CsCl-type rhodium aluminide | r2SCAN | ρ(300 K) for 8 nm × 8 nm wire from r2SCAN 35.8 μΩ cm | electronic thermal conductivity at 300 K 173 W/m-K
F2MoO6Zr2 in Cmm2, #35 | r2SCAN+rVV10 | frequency of the lowest-lying optical mode 94 cm⁻¹ | highest phonon frequency at Γ with the non-analytical term correction 970 cm⁻¹
Na2TlSbS4 in P-421c | r2SCAN+rVV10 | Brillouin figure (n⁷p²/ρv)_max 2054.5 10⁻⁹ m² s/kg | pressure dependence of the mean index of refraction d⟨n⟩/dP 50.05 10⁻³ per GPa | max. stress optical coefficient (SOC) 25.9 per TPa | maximum acousto-optic figure of merit M2 for longitudinal waves 94.63 10⁻¹⁵ s³/kg
AsKZn in P6_3/mmc, #194 | r2SCAN | enthalpy of formation -0.6 eV atom⁻¹
Br2NbS2 in P-1, #2 | HSE06 | theoretical energy gap 2.4 eV
Tl2(C3H6)(B12H12) in P3 | r2SCAN+rVV10 | cell volume per atom 12 Å3/atom
Cd3Sr in P6_3/mmc, #194 | r2SCAN | cell volume per atom 28 Å3/atom
CsPd4Si4 in I4/m | r2SCAN+rVV10 | enthalpy of formation -0.5 eV atom⁻¹
Cs2SrSnBr6 in I4/m | r2SCAN+rVV10 | mass density 4.04 g/cm³ | decomposition energy ΔEd (compound minus competing phases) 26 meV per atom | cohesive energy per atom 3.39 eV atom⁻¹
LiH2AsO4 (lithium dihydrogen arsenate) in Fdd2, #43 | r2SCAN+rVV10 | mass density 2.92 g/cm³ | decomposition energy ΔEd (compound minus competing phases) 53 meV per atom | cohesive energy per atom 4.05 eV atom⁻¹
AuO2Ra in P4/mmm, #123 | r2SCAN+rVV10 | mass density 10.65 g/cm³ | decomposition energy ΔEd (compound minus competing phases) 89 meV per atom | cohesive energy per atom 4.31 eV atom⁻¹ | Fermi-level density of states 0.11 per eV per atom
RbSnCl3 (rubidium tin trichloride) in Pna2_1, #33 | r2SCAN+rVV10 | enthalpy of formation -1.7 eV atom⁻¹
PbPd in Pm-3m, #221, wavelength: 800, thickness: 10 | PBEsol | metric chroma (C*) 18 | fraction of incident solar radiation absorbed by a flat surface 30 % | luminous transmittance T_lum at a film thickness of 10 nm 36 % | spectral width of the hyperbolic region 0.00 eV
Ga12Lu4Ni in Im-3m, #229 | r2SCAN | cell volume per atom 17 Å3/atom
NASICON-type Li3O12P3V2 in R-3, #148 | HSE06 | electronic band gap at the HSE06 level 3.02 eV
Hg2(CN2)Cl2 in P21/c | r2SCAN | electronic contribution to the dielectric constant 4.17 | lowest Γ-point optical vibrational wavenumber -16 cm⁻¹ | highest phonon frequency at Γ with the non-analytical term correction 2160 cm⁻¹
YbBe2Si2 in I4/mmm | r2SCAN | enthalpy of formation -0.4 eV atom⁻¹
KO5SiTa in P4_1, #76 | HSE06 | theoretical energy gap 5.7 eV
BBaHgO3 in C2/m, #12 | r2SCAN+rVV10 | mass density 6.24 g/cm³ | decomposition energy ΔEd (compound minus competing phases) 43 meV per atom | cohesive energy per atom 5.27 eV atom⁻¹
Li2CaPd2 in I4/mmm | PBEsol | cell volume per atom 18 Å3/atom
Rb2CdTiO4 in I-4, wavelength: 1064 | crystal optics for second-harmonic generation (r2SCAN's bands, shifted to HSE06's gap) | walk-off angle ρ for the best phase-matched direction at 1064 nm 1.3 ° | optical anisotropy Δn (1064 nm) 0.040 | shortest phase-matched second-harmonic wavelength 450 nm
(312)-oriented AlNb12Sb2Si surface in Fm-3, #202 | PBEsol | surface energy per unit area 2.2 J/m2
YAuPb in F-43m | PBE, from the Fermi surface | average plasma frequency 0.61 eV
CaCd2Pd in Cmcm, #63 | r2SCAN, for the best-conducting or the mean polarisation | lowest plasmon energy for the electric field along the most conductive direction or averaged over directions 8.00 eV
Cu2GeMg2Si in P4/nmm, #129 | r2SCAN | magnetic moment per atom 0.0 μB/atom
K4Te3 in R-3m, #166 | r2SCAN, of the electrons alone, at long wavelengths | birefringence 0.711 | n 2.059
Na3AgBr4 in Pm-3m | r2SCAN, of the electrons alone, at long wavelengths | birefringence 0.000 | n 1.836
Al2B2O7Sr in R32, #155 | r2SCAN (remark: without LO-TO splitting) | highest Γ-point phonon frequency 1289 cm⁻¹
LaLuMn2O6 in R3, #146 | r2SCAN | magnetic moment per atom 0.8 μB/atom
Br2Rb in I4/mmm, #139 | r2SCAN+rVV10 | enthalpy of formation -1.3 eV atom⁻¹
F5H3Sr in P1, #1 | r2SCAN | ε_elec from r2SCAN 1.90
AgHf4Pd in P4/mmm, #123 | r2SCAN | enthalpy of formation -0.3 eV atom⁻¹